Simulation summary

Compound & Case & Method & Remark & Isotropic ²⁹Si hyperfine coupling a [MHz] & Axial ²⁹Si hyperfine coupling b (A∥ = a + 2b) [MHz] \\
\hline
4H-silicon carbide & Mg–F complex (Mg_Si–Fᵢ), 4H polytype, charge 0, spin 1/2, on the quasi-cubic site of Si, about Cs symmetry, nucleus: Si with 4 C at 1.85 to 1.90 Å, 1.85 Å from the atom with the most spin, mean of 2 alike & PBEsol on HSE06 geometries & the isotropic part lacks core polarization & 18.0 & 0.02 \\
Si (silicon) & As–S complex (As_Si–S_Si), charge 0, spin 1/2, about Cs symmetry, nucleus: Si with 4 Si at 2.36 to 2.37 Å, 5.87 Å from the atom with the most spin, mean of 2 alike & hybrid DFT (HSE06) & the cell is far too small for this state; the isotropic part lacks core polarization & -21.6 & -0.57 \\